{"compound": "cubic VCu3", "space_group": "#221", "method": "HISS", "remark": "without LO-TO splitting", "highest zone-center phonon [cm-1]": 247}
{"compound": "Al2GeSe", "space_group": "I-42d", "method": "DFT-PBEsol", "remark": "without LO-TO splitting", "highest zone-center phonon [cm-1]": 386}
{"compound": "LaPtSn2Si", "space_group": "I4mm", "method": "HISS", "remark": "without LO-TO splitting", "highest zone-center phonon [cm-1]": 386}
{"compound": "LaIr5Al2", "space_group": "I4/mmm", "method": "DFT-r2SCAN", "remark": "without LO-TO splitting", "highest zone-center phonon [cm-1]": 366}
{"compound": "rhombohedral InAlN2", "space_group": "#160", "method": "DFT-PBEsol", "remark": "without LO-TO splitting", "highest zone-center phonon [cm-1]": 769}
{"compound": "ZrRhAu2", "space_group": "P4/mmm", "method": "DFT-PBEsol", "remark": "without LO-TO splitting", "highest zone-center phonon [cm-1]": 187}
{"compound": "SrPbF6", "space_group": "R-3m", "method": "DFT-HSE06", "remark": "without LO-TO splitting", "highest zone-center phonon [cm-1]": 557}
{"compound": "rhombohedral BeHgZn2S4", "space_group": "#160", "system": "ε_[1-100] = +1.5%, uniaxial", "method": "DFT-r2SCAN", "remark": "without LO-TO splitting", "highest zone-center phonon [cm-1]": 597}